Calculated properties

* tetragonal ZrRb₂Br₆ (I4/m), K-for-Rb substitution, 1 in every 8 substituted: r²SCAN+D3(BJ) energy of substitution 0.21 eV
* Sn3Te2S2 (C2/m, monoclinic): rev-vdW-DF2 Θ_D (elastic) 169.1 K
* Co3MgCa4S8 (Fmm2, orthorhombic): HSE06 total magnetic moment per atom 0.44 μ_B/atom
* Ta2WMn (P4/mmm), (110) surface, 8.8 Å film: r²SCAN (remark: doubtful: a missing or small moment may come from starting with too little spin, or none) vacuum work function 4.76 eV
* AlNbZrC (P-6m2, hexagonal): PBEsol K_0 160 GPa
* AlAg3 (C2/c, monoclinic): LDA (remark: doubtful: it includes the strain energy of another functional's geometry) E_form -0.09 eV/atom
* Ta2CoSi2 (Immm): PBEsol+DMFT theoretical electronic band gap 0.00 eV
* HfMnSb2 (P-3m1, trigonal): PET-OMat-S (machine-learned potential) E_form -0.25 eV/atom
* ordered ZnS0.25Te0.75 (Amm2, orthorhombic), neutral missing S atom (v_S), 32-atom supercell, referenced to the pure elements: PET-OMat-S+D3(BJ) (machine-learned potential) formation enthalpy 3.67 eV
* MoIr3 (P63/mmc): HSE12s+SOC electronic density of states near the Fermi level (within about 0.4 eV) 0.519 states/eV per atom
* InNiCoHf (F-43m, cubic): r²SCAN (remark: doubtful) minimum optical phonon frequency ω_min at the Γ point (imaginary modes negative) 164.2 cm⁻¹
* ZnRh2Ge (Fm-3m, cubic): r²SCAN electronic density of states near the Fermi level (within about 0.2 eV) 0.469 states/eV per atom, average v_F 4.244 10⁵ m/s
* Ti2HfMgO7 (C2, monoclinic): DD-r²SCANH theoretical largest energy gap near the Fermi level 6.711 eV, theoretical HOMO-LUMO energy gap ΔE_HL 6.711 eV
* PbZnCa (P6_3mc, hexagonal): PBEsol E_form -0.41 eV/atom
* Fe5Si3 (P6_3/mcm, hexagonal), Ga at the Fe position (Ga_Fe) (15-fold site), 1/20 substitution: SCAN+rVV10 electronic density of states near the Fermi level (within about 0.4 eV) 0.614 states/eV per atom, spin polarization near the Fermi level -53.88 %, largest on-site spin moment 2.293 μB
* PtZn2Al (P63/mmc): MN12-L electronic density of states near the Fermi level (within about 0.4 eV) 0.222 states/eV per atom
* Y2S2Te (Immm, orthorhombic): r²SCAN atomic volume 30.3 Å³ per atom
* stannite CoCu2GeS4: PBEsol (remark: not the ground state; doubtful: the moment doesn't fit the electron count, so bands are partly filled on this k-mesh) electronic density of states near the Fermi level (within about 0.4 eV) 0.480 states/eV per atom, spin polarization near the Fermi level -42.35 %, largest on-site spin moment 1.826 μB
* SnScO2 (R-3m, rhombohedral), neutral missing Sc atom (v_Sc), periodic cell with 28 atoms: PBEsol electronic density of states near the Fermi level (within about 0.4 eV) 0.166 states/eV per atom
* pyroxene ZnCaGe2O6, In at the Ge position (In_Ge), 1/8 substitution: BLYP total spin magnetic moment of the cell 1 μB, largest on-site spin moment 0.291 μB
* ZnAg2Ca3(110) slab (P4/mmm, tetragonal), 10.2 Å thick layer: r²SCAN electronic density of states near the Fermi level (within about 0.2 eV) 0.783 states/eV per atom
* SnBaO3(11-20) slab (R-3, rhombohedral), 8.5 Å thick layer: PBEsol VBM depth below vacuum 5.55 eV [measured: SnBaO3 (Pm-3m): ionisation energy 7.01 eV]
* ZnCuMg6 (I4/mmm, tetragonal): PET-MAD-S 1.6 (machine-learned potential) atomic volume 19.4 Å³ per atom
* ScIn3GaN5 (R3m), (11-20) surface, 6.9 Å film: rMS-RPBEl E_vac − E_CBM 3.63 eV
* Pt2Nb3Ti4 (P-3m1, trigonal): PBEsol elastic stiffness coefficient c33 285.6 GPa, elastic stiffness coefficient c44 97.84 GPa, isotropic Poisson ratio (VRH) 0.298, longitudinal sound speed in the polycrystalline material 5.498 km s⁻¹, transverse sound velocity v_t of the polycrystalline aggregate 2.950 km s⁻¹, Θ_D (elastic) 390.7 K
* SnHfS2Te2 (P-3m1, trigonal), neutral missing Te atom (v_Te), periodic cell with 24 atoms: optB88-vdW electronic density of states near the Fermi level (within about 0.4 eV) 0.382 states/eV per atom
* In2PtIrMg4 (P-6m2, hexagonal): PET-OMAD-S (machine-learned potential) atomic volume 19.2 Å³ per atom
* Hg4S2SeTe (Pmm2, orthorhombic), As at the Se position (As_Se), 1/4 substitution: r²SCAN energy of substitution 1.20 eV
* PdCrP(10-10) slab (P-62m, hexagonal), 21.9 Å thick layer: HSE06 total magnetic moment per atom 1.08 μ_B/atom
* 1T-PtSe2: r²SCAN+rVV10 cell length a 3.725 Å, lattice constant c 5.318 Å [measured: a = 3.724, c = 5.062 Å (trigonal, C6)]
* Ni3W(0001) slab (P6_3/mmc, hexagonal), 8.4 Å thick layer: r²SCAN vacuum work function 5.20 eV
* CaPS3, C at the P position (C_P) in a sheet, 1/6 substitution: N12-SX (remark: doubtful: the cell's symmetry or starting geometry may have kept it from a lower structure) E_vac − E_CBM 6.31 eV